First-principles data

At the r²SCAN+rVV10 level, the trigonal Pd₇Cu₄Ga(101̄0) surface (space group P3̄m1, No. 164) (d_slab = 11.0 Å) shows an E_vac − E_F of 4.80 eV.

At the r²SCAN+rVV10+SOC level, the trigonal Zr₃RuRh₂(101̄0) surface (space group P3̄m1, No. 164) (d_slab = 8.0 Å) shows an E_vac − E_F of 3.73 eV.

At the r²SCAN level, the rhombohedral Ti₂Au₂C(112̄0) surface (space group R3̄m, No. 166) (d_slab = 10.6 Å) shows an E_vac − E_F of 3.89 eV.

At the N12 level, the tetragonal CuAu₅Sn₄(110) surface (space group I4, No. 79) (d_slab = 5.9 Å) shows an E_vac − E_F of 4.00 eV.

At the AM05 level, the orthorhombic W₆Mo(100) surface (space group Fmmm, No. 69) (d_slab = 7.9 Å) shows an E_vac − E_F of 3.69 eV.

At the r²SCAN+D4+SOC level, the (100) surface of Au5Cu4Ga2 (space group C2/m) (8.5 Å film) shows an E_vac − E_F of 4.64 eV.

At the MS1 level, a thin film exposing the (001) face of Ni₅SnAs₂ (thickness: approx. 11 Å, indexing: ordered cell, substitution: Sb for outermost As) shows an E_vac − E_F of 4.69 eV.

According to HSEsol+SOC, the (110) surface of SrLaAgIn (space group F-43m) (5.5 Å film) has an E_vac − E_F of 2.96 eV.

According to PBEsol, the rhombohedral Rh₄Cu(101̄1) surface (space group R3̄m, No. 166) (d_slab = 6.9 Å) has an E_vac − E_F of 4.82 eV.

According to LDA, the (11-20) surface of MgZn2N2 (space group P-3m1) (5.0 Å film) has an E_vac − E_F of 5.18 eV.

According to v2-sregTM, the (101) surface of Mg2Y3Sc (space group P4/mmm) (3.5 Å film) has an E_vac − E_F of 3.24 eV.

At the r²SCAN+D3(BJ) level, a 2D sheet of monoclinic HfZrV₂Se₈ (space group C2/m, No. 12) (number of layers: 2) shows an E_vac − E_F of 5.82 eV.

According to HSE06, the hexagonal Mg₃Ir₂PdIn₃(101̄0) surface (space group P6̄2m, No. 189) (d_slab = 19.9 Å) has an E_vac − E_F of 4.13 eV.

At the AM05 level, the tetragonal Mg₂Y₃In(110) surface (space group P4/mmm, No. 123) (d_slab = 5.3 Å) shows an E_vac − E_F of 3.03 eV.

At the r²SCAN level, the hexagonal SrPd₂In(101̄0) surface (space group P6₃/mmc, No. 194) (d_slab = 7.9 Å) shows an E_vac − E_F of 3.21 eV.

According to HISS, the tetragonal Y₅P₄S(110) surface (space group I4/m, No. 87) (d_slab = 12.5 Å) has an E_vac − E_F of 3.19 eV.

In the lab, V (Im-3m) shows a work function of 4.3 eV (bulk). According to LDA, the (001) surface of V (space group Im-3m) (7.4 Å film) has an E_vac − E_F of 4.01 eV.

As measured, CrSi (P213) has a work function of 3.47 eV (298 K). According to LDA, the tetragonal CrSi(001) surface (space group P4/nmm, No. 129) (d_slab = 10.3 Å) has an E_vac − E_F of 4.21 eV.

At the r²SCAN level, the tetragonal Ru₄NiAl₅(101) surface (space group P4/mmm, No. 123) (d_slab = 11.7 Å) shows an E_vac − E_F of 3.81 eV.

According to r²SCAN, the tetragonal PtNi₅(110) surface (space group P4/mmm, No. 123) (d_slab = 3.6 Å) has an E_vac − E_F of 5.19 eV.

At the PBEsol level, the orthorhombic Fe₄Ni₅(010) surface (space group Immm, No. 71) (d_slab = 17.6 Å) (remark: doubtful: a label or description may not fit the structure that was computed) shows an E_vac − E_F of 4.31 eV.

According to HSE12, a thin film exposing the (100) face of CuBiO₃ (~10 Å thick, indexed on the ordered crystal's axes) (remark: doubtful: this k-mesh is coarse for a metal) has an E_vac − E_F of 5.66 eV.

According to HSE06, the (11-20) surface of CoNiCu3 (space group R3m) (7.4 Å film) (remark: doubtful) has an E_vac − E_F of 4.19 eV.

According to r²SCAN, the tetragonal WCo₂Ni(100) surface (space group I4̄m2, No. 119) (d_slab = 7.1 Å) has an E_vac − E_F of 4.80 eV.